DFT results

Q: What does r2SCAN+U give for platinum cobalt oxide delafossite?
A: The σ_abs/V for a small spherical nanoparticle in water at λ = 400–700 nm is 16 μm²/μm³ and the σ_abs/V for a small spherical nanoparticle in water at λ = 700–1350 nm is 6.7 μm²/μm³.

Task: estimate the r2SCAN+rVV10 result for CuPSbSr2 (Cmc2_1, no. 36).
Answer: σ_abs/V for a small spherical nanoparticle in water at λ = 400–700 nm 14 μm²/μm³ and σ_abs/V for a small spherical nanoparticle in water at λ = 700–1350 nm 8.4 μm²/μm³

Q: What does r²SCAN give for Hf3Ni2Cu3 (P-62m)?
A: The σ_abs/V for a small spherical nanoparticle in water at λ = 400–700 nm is 15 μm²/μm³ and the σ_abs/V for a small spherical nanoparticle in water at λ = 700–1350 nm is 4.7 μm²/μm³.

Task: estimate the r²SCAN result for ZrNiRhIr intermetallic (Pmmm, no. 47).
Answer: σ_abs/V for a small spherical nanoparticle in water at λ = 400–700 nm 8.1 μm²/μm³ and σ_abs/V for a small spherical nanoparticle in water at λ = 700–1350 nm 4.8 μm²/μm³

Task: estimate the r²SCAN result for the strontium platinum germanide Sr4Pt3Ge (Pmm2, no. 25).
Answer: σ_abs/V for a small spherical nanoparticle in water at λ = 400–700 nm 18 μm²/μm³ and σ_abs/V for a small spherical nanoparticle in water at λ = 700–1350 nm 7.0 μm²/μm³

Task: estimate the r2SCAN+rVV10 result for the copper zirconium telluride CuZr4Te8 (F-43m, no. 216).
Answer: σ_abs/V for a small spherical nanoparticle in water at λ = 400–700 nm 17 μm²/μm³ and σ_abs/V for a small spherical nanoparticle in water at λ = 700–1350 nm 5.5 μm²/μm³

Task: estimate the r²SCAN result for CaPtZn2 intermetallic (Cmcm, no. 63).
Answer: σ_abs/V for a small spherical nanoparticle in water at λ = 400–700 nm 21 μm²/μm³ and σ_abs/V for a small spherical nanoparticle in water at λ = 700–1350 nm 4.2 μm²/μm³

Q: What does r²SCAN give for ordered LaAuSn0.5Si0.5 (P3m1, no. 156)?
A: The σ_abs/V for a small spherical nanoparticle in water at λ = 400–700 nm is 17 μm²/μm³ and the σ_abs/V for a small spherical nanoparticle in water at λ = 700–1350 nm is 4.7 μm²/μm³.

Task: estimate the r²SCAN result for Pt3Ag4 intermetallic (C2/m, no. 12).
Answer: σ_abs/V for a small spherical nanoparticle in water at λ = 400–700 nm 19 μm²/μm³ and σ_abs/V for a small spherical nanoparticle in water at λ = 700–1350 nm 4.3 μm²/μm³

Task: estimate the r²SCAN result for V4Al41 intermetallic (F-43m, no. 216).
Answer: σ_abs/V for a small spherical nanoparticle in water at λ = 400–700 nm 6.7 μm²/μm³ and σ_abs/V for a small spherical nanoparticle in water at λ = 700–1350 nm 2.1 μm²/μm³

Task: estimate the r²SCAN result for Ti3Ru4Sn (Pmmm).
Answer: σ_abs/V for a small spherical nanoparticle in water at λ = 400–700 nm 6.7 μm²/μm³ and σ_abs/V for a small spherical nanoparticle in water at λ = 700–1350 nm 2.0 μm²/μm³

Q: What does r²SCAN give for PdCu4Ag (F-43m)?
A: The σ_abs/V for a small spherical nanoparticle in water at λ = 400–700 nm is 17 μm²/μm³ and the σ_abs/V for a small spherical nanoparticle in water at λ = 700–1350 nm is 5.7 μm²/μm³.

Q: What does r²SCAN give for LaMg2Ag intermetallic (Cmcm, no. 63)?
A: The σ_abs/V for a small spherical nanoparticle in water at λ = 400–700 nm is 23 μm²/μm³ and the σ_abs/V for a small spherical nanoparticle in water at λ = 700–1350 nm is 4.2 μm²/μm³.

Q: What does r²SCAN give for Al2Cu2PtRhTi2 (P-4m2, no. 115)?
A: The σ_abs/V for a small spherical nanoparticle in water at λ = 400–700 nm is 14 μm²/μm³ and the σ_abs/V for a small spherical nanoparticle in water at λ = 700–1350 nm is 3.1 μm²/μm³.

Task: estimate the r²SCAN result for Ca2Ag3Sn intermetallic (Fmmm, no. 69).
Answer: σ_abs/V for a small spherical nanoparticle in water at λ = 400–700 nm 29 μm²/μm³ and σ_abs/V for a small spherical nanoparticle in water at λ = 700–1350 nm 6.9 μm²/μm³

Task: estimate the r²SCAN result for elemental tin (Sn) (I4/m, no. 87).
Answer: σ_abs/V for a small spherical nanoparticle in water at λ = 400–700 nm 5.5 μm²/μm³ and σ_abs/V for a small spherical nanoparticle in water at λ = 700–1350 nm 1.1 μm²/μm³

Task: estimate the r²SCAN result for RhPd6Au intermetallic (P4/mmm, no. 123).
Answer: σ_abs/V for a small spherical nanoparticle in water at λ = 400–700 nm 14 μm²/μm³ and σ_abs/V for a small spherical nanoparticle in water at λ = 700–1350 nm 2.8 μm²/μm³

Q: What does r²SCAN give for the yttrium rhodium arsenide Y4Rh7As6 (Im-3m, no. 229)?
A: The σ_abs/V for a small spherical nanoparticle in water at λ = 400–700 nm is 16 μm²/μm³ and the σ_abs/V for a small spherical nanoparticle in water at λ = 700–1350 nm is 5.5 μm²/μm³.

Task: estimate the r²SCAN result for the yttrium nickel copper phosphide Y2Ni3CuP4 (P-4m2, no. 115).
Answer: σ_abs/V for a small spherical nanoparticle in water at λ = 400–700 nm 15 μm²/μm³ and σ_abs/V for a small spherical nanoparticle in water at λ = 700–1350 nm 6.8 μm²/μm³

Task: estimate the r²SCAN result for MnNiRhAl intermetallic (F-43m, no. 216).
Answer: σ_abs/V for a small spherical nanoparticle in water at λ = 400–700 nm 18 μm²/μm³ and σ_abs/V for a small spherical nanoparticle in water at λ = 700–1350 nm 7.7 μm²/μm³

Task: estimate the r²SCAN result for the niobium rhodium germanide NbRh5Ge (P4/mmm, no. 123).
Answer: σ_abs/V for a small spherical nanoparticle in water at λ = 400–700 nm 7.4 μm²/μm³ and σ_abs/V for a small spherical nanoparticle in water at λ = 700–1350 nm 4.6 μm²/μm³

Task: estimate the r²SCAN result for C2GeHf4In (P-6m2, no. 187).
Answer: σ_abs/V for a small spherical nanoparticle in water at λ = 400–700 nm 16 μm²/μm³ and σ_abs/V for a small spherical nanoparticle in water at λ = 700–1350 nm 5.3 μm²/μm³

Q: What does r²SCAN give for Mn2RhZn intermetallic (F-43m, no. 216)?
A: The σ_abs/V for a small spherical nanoparticle in water at λ = 400–700 nm is 12 μm²/μm³ and the σ_abs/V for a small spherical nanoparticle in water at λ = 700–1350 nm is 4.9 μm²/μm³.

Q: What does r²SCAN give for Mn2VAl (P4/mmm)?
A: The σ_abs/V for a small spherical nanoparticle in water at λ = 400–700 nm is 12 μm²/μm³ and the σ_abs/V for a small spherical nanoparticle in water at λ = 700–1350 nm is 5.0 μm²/μm³.

Task: estimate the r²SCAN result for the vanadium indium carbide V4InC3 (P6_3/mmc, no. 194).
Answer: σ_abs/V for a small spherical nanoparticle in water at λ = 400–700 nm 12 μm²/μm³ and σ_abs/V for a small spherical nanoparticle in water at λ = 700–1350 nm 3.1 μm²/μm³

Task: estimate the r²SCAN result for FeGa intermetallic (R-3m, no. 166).
Answer: σ_abs/V for a small spherical nanoparticle in water at λ = 400–700 nm 15 μm²/μm³ and σ_abs/V for a small spherical nanoparticle in water at λ = 700–1350 nm 3.6 μm²/μm³

Task: estimate the r²SCAN result for the barium rhodium arsenide BaRh5As3 (Cmcm, no. 63).
Answer: σ_abs/V for a small spherical nanoparticle in water at λ = 400–700 nm 15 μm²/μm³ and σ_abs/V for a small spherical nanoparticle in water at λ = 700–1350 nm 4.3 μm²/μm³

Task: estimate the r²SCAN result for Zr2TaNi intermetallic (P4/mmm, no. 123).
Answer: σ_abs/V for a small spherical nanoparticle in water at λ = 400–700 nm 15 μm²/μm³ and σ_abs/V for a small spherical nanoparticle in water at λ = 700–1350 nm 3.0 μm²/μm³

Q: What does r²SCAN give for Nb2Si (P-62m)?
A: The σ_abs/V for a small spherical nanoparticle in water at λ = 400–700 nm is 11 μm²/μm³ and the σ_abs/V for a small spherical nanoparticle in water at λ = 700–1350 nm is 4.0 μm²/μm³.

Q: What does r²SCAN give for the europium ruthenium germanide EuRu2Ge2 (I4/mmm, no. 139)?
A: The σ_abs/V for a small spherical nanoparticle in water at λ = 400–700 nm is 16 μm²/μm³ and the σ_abs/V for a small spherical nanoparticle in water at λ = 700–1350 nm is 7.8 μm²/μm³.

Task: estimate the r²SCAN result for MgIn6Ga2 intermetallic (Immm, no. 71).
Answer: σ_abs/V for a small spherical nanoparticle in water at λ = 400–700 nm 5.3 μm²/μm³ and σ_abs/V for a small spherical nanoparticle in water at λ = 700–1350 nm 1.3 μm²/μm³

Q: What does r2SCAN+rVV10 give for Ca3Zn2Sb4 (C2/m)?
A: The σ_abs/V for a small spherical nanoparticle in water at λ = 400–700 nm is 6.3 μm²/μm³ and the σ_abs/V for a small spherical nanoparticle in water at λ = 700–1350 nm is 1.9 μm²/μm³.